Calculated properties

According to dielectric-dependent range-separated hybrid r2SCAN, Ba_Mo defect in a free-standing 2H-MoS$_2$ monolayer (remark: such values missed their lab check) has a (1-/2-) double acceptor level above the valence band of 2.56 eV, a (1-/2-) double acceptor level below the conduction band of 0.19 eV and a (-1/-2) transition level referenced to vacuum of -4.10 eV.
At the HSEsol level, the C–Cu complex ($\mathrm{C_{Si}}$–$\mathrm{Cu_{i}}$) in alpha-quartz silica (P3$_2$21) (minimum-energy configuration at every charge state) (remark: not checked against measurements) shows a (1+/0) donor level above the valence band of 4.99 eV, a linear pressure coefficient of ε(+1/0) − E$_{VBM}$ of 356 meV/GPa and a pressure coefficient of the energy separation from the (+1/0) level up to the CBM of -252 meV/GPa.
At the r2SCAN with HSE06 band edges level, B substituting for Ta ($\mathrm{B_{Ta}}$) in B-tantalum pentoxide (C2/c) (remark: a charge may not be stable; the host's gap is unsure; the carriers probably lie mostly on the host's atoms) shows a (3+/2+) triple donor level above the valence band of 1.12 eV, a (3+/2+) triple donor level below the conduction band of 3.62 eV, a (2+/1+) double donor level above the valence band of 1.15 eV and a (2+/1+) double donor level below the conduction band of 3.59 eV.
According to r2SCAN+rVV10 + spin-orbit coupling, substitutional defect (OH)_N in an unsupported h-BN monolayer (remark: such values missed their lab check) has a (2+/0) transition level above the valence band of -0.66 eV and a (+2/0) transition level referenced to vacuum of -6.70 eV.
At the r2SCAN with HSE06 band edges level, Zn substituting for Ge ($\mathrm{Zn_{Ge}}$) in ordered Ge$_{0.25}$Si$_{0.75}$ (P$\bar{4}$m2) (atomically ordered alloy) (remark: this method missed its lab check) shows a (1-/2-) double acceptor level above the valence band of 0.46 eV and a (1-/2-) double acceptor level below the conduction band of 0.47 eV.
According to DD-RSH-CAM, K on C's site in 4H-SiC (P63mc) (on the 2b site with 4 Si neighbours at a mean 1.88 Å) has a (1-/2-) double acceptor level above the valence band of 2.93 eV and a (1-/2-) double acceptor level below the conduction band of 0.41 eV.
At the G0W0 from r2SCAN + r2SCAN+rVV10 relaxation energies level, H substituting for Se ($\mathrm{H_{Se}}$) in cristobalite-like germanium diselenide (I$\bar{4}$2d) (remark: not converged with the cell's size; not checked against measurements) shows a (1+/0) donor level above the valence band of 0.96 eV and a (0/1-) acceptor level above the valence band of 1.10 eV.
According to r2SCAN+rVV10 with HSE06 band edges, Cl substituting for As ($\mathrm{Cl_{As}}$) in ordered In$_{0.75}$Al$_{0.25}$As (P$\bar{4}$3m) (atomically ordered alloy) (remark: spin-orbit coupling matters here, and is left out) has a (2+/0) transition level above the valence band of 0.86 eV and a (2+/0) transition level below the conduction band of 0.18 eV.
At the r2SCAN with HSE06 band edges level, Al at an interstitial site ($\mathrm{Al_{i}}$) in sellaite (magnesium fluoride) (remark: a lower state may be missing; an unsure finite-size correction; the host's gap may be too narrow) shows a (3+/1+) transition level above the valence band of 6.46 eV and a (3+/1+) transition level below the conduction band of 3.01 eV.
At the HSE06 level, C at an interstitial site ($\mathrm{C_{i}}$) in zinc blende cadmium sulfide (remark: a lower state may be missing; a charge may not be stable; this method missed its lab check) shows a (4+/3+) transition level above the valence band of 0.29 eV and a (4+/3+) transition level below the conduction band of 1.81 eV.
At the HSE06 level, Fe at an interstitial site ($\mathrm{Fe_{i}}$) in ordered In$_{0.125}$Al$_{0.875}$N (Cm) (atomically ordered alloy) (remark: a lower state may be missing; less sure for a partly filled d or f shell; the host's gap may be too narrow; this method missed its lab check) shows a (3+/2+) triple donor level above the valence band of 0.50 eV, a (3+/2+) triple donor level below the conduction band of 4.05 eV, a (2+/1+) double donor level above the valence band of 2.10 eV, a (2+/1+) double donor level below the conduction band of 2.45 eV, a (1+/0) donor level above the valence band of 3.73 eV and a (1+/0) donor level below the conduction band of 0.82 eV.
According to HSE06, Cr on Mo's site in free-standing monolayer 2H-MoTe2 (remark: the defect holds the carrier little better than the perfect sheet does; such values missed their lab check) has a (1-/2-) double acceptor level above the valence band of 1.68 eV, a (1-/2-) double acceptor level below the conduction band of -0.11 eV and a (-1/-2) transition level referenced to vacuum of -3.54 eV.
At the DD-RSH-CAM level, La on Zr's site in HfZrO4 (Cmmm) (remark: less sure for a partly filled d or f shell; a lower state may be missing; the carriers may be the host's own; a charge may not be stable; this method missed its lab check) shows a (1+/0) donor level above the valence band of 0.90 eV and a (1+/0) donor level below the conduction band of 5.55 eV.
According to r2SCAN+rVV10 on r2SCAN geometries, interstitial Cd in organosilicate glass (SiCOH) with a CH3/Si ratio of 2/3 (cell average, taking the minimum-energy configuration from each cell) (remark: not checked against measurements; the glass is a bond-switching model) has a (2+/1+) double donor level above the valence band of 1.73 eV and a (1+/0) donor level above the valence band of 2.17 eV.
According to r2SCAN+rVV10, S on Ge's site in free-standing monolayer GeS (puckered) (remark: the same atoms are lower as another defect; an unsure charge correction; such values missed their lab check) has a (0/2-) transition level above the valence band of 1.38 eV, a (0/2-) transition level below the conduction band of 0.60 eV and a (0/-2) transition level referenced to vacuum of -3.96 eV.
According to HISS, the La–vacancy complex ($\mathrm{La_{Hf}}$–$\mathrm{V_{O}}$) in monoclinic hafnium oxide (P2$_1$/c) (O site, CN = 3 (Hf), d$_{avg}$ = 2.08 Å, M = 0 μB (q = +1), 1 μB (q = 0)) (remark: this method missed its lab check) has a (1+/0) donor level above the valence band of 4.57 eV and a (1+/0) donor level below the conduction band of 2.01 eV.
According to HSE06, Zn at an interstitial site ($\mathrm{Zn_{i}}$) in cubic yttrium oxide (remark: a lower state may be missing; the host's gap may be too narrow; this method missed its lab check) has a (2+/0) transition level above the valence band of 4.34 eV and a (2+/0) transition level below the conduction band of 1.31 eV.
According to HSE06, Ir substituting for Si ($\mathrm{Ir_{Si}}$) in beta-silicon nitride (minimum-energy configuration at every charge state) (remark: not checked against measurements) has a (1+/0) donor level above the valence band of 1.60 eV, a linear pressure coefficient of ε(+1/0) − E$_{VBM}$ of 3 meV/GPa and a pressure coefficient of the energy separation from the (+1/0) level up to the CBM of 11 meV/GPa.
According to HSE06, O interstitial in 10:1:1 (In:Ga:Zn) amorphous In-Ga-Zn oxide (peroxide dumbbell when relaxed at charge 0, O–In 2.12 Å and O–Ga 2.15 Å at one end, O–In 2.17/2.18 Å at the other) (remark: a learned potential made the glass; not checked against measurements, and a related check on crystals missed; one site in one model) has a (0/2-) transition level above the valence band of 1.39 eV.
At the r2SCAN with HSE06 band edges + a hydrogenic model with r2SCAN's band mass level, S substituting for As ($\mathrm{S_{As}}$) in zinc blende gallium arsenide (remark: spin-orbit coupling matters here, and is left out; this method missed its lab check) shows a (1+/0) donor level above the valence band of 1.35 eV and a (1+/0) donor level below the conduction band of 0.01 eV. Experimentally, GaAs (F-43m) has a defect level below the conduction band of 0.006 eV (for S, donor) and a defect level below the conduction band of 5.87 meV (for S, shallow donor).
According to G0W0 from r2SCAN + r2SCAN relaxation energies, Ru at an interstitial site ($\mathrm{Ru_{i}}$) in A-type lanthanum oxide (remark: a lower state may be missing; less sure for a partly filled d or f shell; r2SCAN misplaces the host's 4f levels; the host's gap may be too narrow; not converged with the cell's size; not checked against measurements) has a (3+/2+) triple donor level above the valence band of 1.72 eV, a (2+/1+) double donor level above the valence band of 3.43 eV and a (1+/0) donor level above the valence band of 3.95 eV.
According to HSE06, free-standing InSe monolayer with an Al adatom (remark: the defect holds the carrier little better than the perfect sheet does; such values missed their lab check) has a (2+/1+) double donor level above the valence band of -0.26 eV, a (2+/1+) double donor level below the conduction band of 2.53 eV and a (+2/+1) transition level referenced to vacuum of -6.70 eV.
At the r2SCAN with HSE06 band edges level, Ru at an interstitial site ($\mathrm{Ru_{i}}$) in bixbyite indium oxide (remark: a lower state may be missing; less sure for a partly filled d or f shell; an unsure finite-size correction; the carriers may be the host's own; a charge may not be stable; the host's gap may be too narrow) shows a (5+/4+) transition level above the valence band of 0.31 eV and a (5+/4+) transition level below the conduction band of 2.29 eV.
According to DD-r2SCAN, the Cl–O complex ($\mathrm{Cl_{O}}$–$\mathrm{O_{i}}$) in monoclinic zirconia (P2$_1$/c) (minimum-energy configuration at every charge state) (remark: not checked against measurements) has a (1-/2-) double acceptor level above the valence band of 5.58 eV, a linear pressure coefficient of ε(-1/-2) − E$_{VBM}$ of 21 meV/GPa and a pressure coefficient of the energy separation from the (-1/-2) level up to the CBM of -19 meV/GPa.
According to HSE06, N on O's site in amorphous In-Ga-Zn oxide (In:Ga:Zn = 1:1:4) (at an O site originally bonded to Zn at 1.91 Å, Zn at 1.95 Å, Zn at 1.96 Å, In at 2.18 Å) (remark: a learned potential made the glass; not checked against measurements, and a related check on crystals missed; one site in one model) has a (1+/1-) transition level above the valence band of 1.56 eV.
At the HSE06 level, P at an interstitial site ($\mathrm{P_{i}}$) in YAG garnet (remark: a lower state may be missing; the guest may have taken a host atom's site; the host's gap may be too narrow; this method missed its lab check) shows a (1-/3-) transition level above the valence band of 5.54 eV and a (1-/3-) transition level below the conduction band of 0.76 eV.
At the r2SCAN with HSE06 band edges level, Zn substituting for Te ($\mathrm{Zn_{Te}}$) in alpha-tellurium dioxide (remark: the host's gap may be too narrow; the carriers probably lie mostly on the host's atoms) shows a (0/2-) transition level above the valence band of 1.15 eV and a (0/2-) transition level below the conduction band of 3.01 eV.
At the DD-RSH-CAM level, Cl at an interstitial site ($\mathrm{Cl_{i}}$) in B$_4$C (boron carbide) (Cm) (remark: a lower state may be missing; this method missed its lab check) shows a (2-/3-) triple acceptor level above the valence band of 3.03 eV and a (2-/3-) triple acceptor level below the conduction band of 0.98 eV.
At the HSE06 on r2SCAN geometries level, interstitial Sn in organosilicate glass (SiCOH) with a CH3/Si ratio of 2/3 (cell average, taking the minimum-energy configuration from each cell) (remark: not checked against measurements; the glass is a bond-switching model) shows a (2+/1+) double donor level above the valence band of 2.53 eV and a (1+/0) donor level above the valence band of 3.47 eV.
At the HSE06 + a hydrogenic model with r2SCAN's band mass level, Si substituting for Ga ($\mathrm{Si_{Ga}}$) in ZnInGaO$_4$ (indium gallium zinc oxide) (R3m) (remark: the host's gap may be too narrow; this method missed its lab check) shows a (1+/0) donor level above the valence band of 3.01 eV and a (1+/0) donor level below the conduction band of 0.03 eV.
According to rev-vdW-DF2, substitutional vanadium (V on W) in free-standing 1L 2H-WTe$_2$ (remark: such values missed their lab check) has a (0/1-) acceptor level above the valence band of 0.38 eV, a (0/1-) acceptor level below the conduction band of 0.72 eV and a (0/-1) transition level referenced to vacuum of -4.52 eV.
At the G0W0 from r2SCAN + r2SCAN relaxation energies level, C substituting for F ($\mathrm{C_{F}}$) in rhombohedral yttrium oxyfluoride (remark: the host's gap may be too narrow; not converged with the cell's size; not checked against measurements) shows a (2-/3-) triple acceptor level above the valence band of 5.42 eV.